orthorhombic Ga2TaBiO8 (Cmmm) was studied in DFT (PBEsol), where its softest optical mode frequency at q = 0 (negative if unstable) equals 38.02 cm-1. HfNbAl4 (F-43m) was studied in PET-MAD-S 1.6 (machine-learned potential), where its softest optical mode frequency at q = 0 (negative if unstable) equals 136.5 cm-1. Within r2SCAN meta-GGA, trigonal GaAl2As3 (P3m1) (biaxial ε_∥ = +2%, (10-10) plane) is found to have a softest optical mode frequency at q = 0 (negative if unstable) of 65.64 cm-1, a mean phonon thermal conductivity κ_ph at a temperature of 300 K of 40.55 W/(m·K), a κ_L (⊥ c, 300 K) of 45.15 W/(m·K), a c-axis lattice thermal conductivity at 300 K of 31.35 W/(m·K) and a directionally averaged lattice thermal conductivity at 300 K without isotope scattering of 41.14 W/(m·K). Within PET-OMat-S (machine-learned potential), tetragonal Sr4Ir4TlCdSi2 (I4mm) is found to have a softest optical mode frequency at q = 0 (negative if unstable) of 32.01 cm-1. orthorhombic TaTiZn4 (Pmmm) was studied in DFT (PBEsol), where its softest optical mode frequency at q = 0 (negative if unstable) equals 96.16 cm-1, its electron-phonon coupling constant λ equals 0.526 and its average distance an electron travels between collisions at 300 K equals 3.137 nm. ZnO (R3m) was studied in N12, where its softest optical mode frequency at q = 0 (negative if unstable) equals 21.14 cm-1. monoclinic K2NaH2F (Cm) (biaxial ε_∥ = -2.4%, (001) plane) was studied in r2SCAN meta-GGA, where its softest optical mode frequency at q = 0 (negative if unstable) equals 69.17 cm-1, its average electronic part of the relative permittivity equals 2.434 and its mean long-wavelength refractive index equals 1.560. Within PET-MAD-S 1.6+D3(BJ) (machine-learned potential), 3R-MoSe2 (R3m) is found to have a softest optical mode frequency at q = 0 (negative if unstable) of 159.7 cm-1. Within DFT (PBEsol), cubic ZnO2 is found to have a softest optical mode frequency at q = 0 (negative if unstable) of 127.0 cm-1, an average electronic part of the relative permittivity of 4.239, a mean long-wavelength refractive index of 2.059 and a n_e − n_o of 0.000. Within HSE06 hybrid DFT, orthorhombic Mg3MoAs4 (Pmn2_1) is found to have a softest optical mode frequency at q = 0 (negative if unstable) of 37.14 cm-1. rhombohedral GaAlB3N5 (R3m) (pressurized to 20 GPa) was studied in HSE06 hybrid DFT, where its softest optical mode frequency at q = 0 (negative if unstable) equals 119.3 cm-1. NbRh (P4/mmm) (+2.4% shear strain between [100] and [001]) was studied in HSE06 hybrid DFT, where its softest optical mode frequency at q = 0 (negative if unstable) equals 155.2 cm-1. tetragonal BaZn4GeSi2 (P4/mmm) was studied in DFT (PBEsol), where its softest optical mode frequency at q = 0 (negative if unstable) equals 41.00 cm-1, its phonon resistivity ρ_ph perpendicular to c at T = 300 K equals 28.18 μΩ-cm, its 300 K lattice-scattering resistivity along c equals 33.83 μΩ-cm, its electron-phonon coupling constant λ equals 0.360 and its average distance an electron travels between collisions at 300 K equals 9.004 nm. AgZn2I5 (P1) (at 4.5 GPa) was studied in DFT (PBEsol), where its softest optical mode frequency at q = 0 (negative if unstable) equals 33.46 cm-1, its average electronic part of the relative permittivity equals 6.449 and its mean long-wavelength refractive index equals 2.539. Within DFT (PBEsol), rhombohedral In3Al2As3Sb2 (R3m) (biaxial ε_∥ = +1.5%, (10-10) plane) is found to have a softest optical mode frequency at q = 0 (negative if unstable) of 28.51 cm-1. H6O2ICl (R3m) (-2% biaxial strain in the (0001) plane) was studied in rVV10, where its softest optical mode frequency at q = 0 (negative if unstable) equals 70.58 cm-1. Within r2SCAN meta-GGA, InGaP2 (Cmmm) is found to have a softest optical mode frequency at q = 0 (negative if unstable) of 25.68 cm-1, an average electronic part of the relative permittivity of 8.972 and a mean long-wavelength refractive index of 2.995. Within HSE06 hybrid DFT, Hf2Cr3Mn (R-3m) (+3.6% uniaxial strain along [11-20]) is found to have a softest optical mode frequency at q = 0 (negative if unstable) of 152.8 cm-1. orthorhombic LiHTe (Ama2) was studied in r2SCAN meta-GGA, where its softest optical mode frequency at q = 0 (negative if unstable) equals 57.60 cm-1, its average electronic part of the relative permittivity equals 3.700 and its mean long-wavelength refractive index equals 1.923. Within r2SCAN meta-GGA, MgCd2Hg2Te5 (Imm2) is found to have a softest optical mode frequency at q = 0 (negative if unstable) of 18.01 cm-1 and a directionally averaged lattice thermal conductivity at 300 K without isotope scattering of 1.103 W/(m·K). Within DFT-LDA, trigonal Sn2PtSe6 (P-31m) is found to have a softest optical mode frequency at q = 0 (negative if unstable) of 49.66 cm-1. Within r2SCAN meta-GGA, V2CuGa (Pmmm) is found to have a softest optical mode frequency at q = 0 (negative if unstable) of 136.5 cm-1. NaLi3Se2 (P-4m2) was studied in PBEsol+D3, where its softest optical mode frequency at q = 0 (negative if unstable) equals 100.8 cm-1. Within HSEsol, hexagonal PdIn (P6/mmm) is found to have a softest optical mode frequency at q = 0 (negative if unstable) of 66.38 cm-1.